SnO (F-43m); DFT (LDA) (remark: doubtful); relative energy vs. the Cmc21 polymorph: 381.6 meV atom⁻¹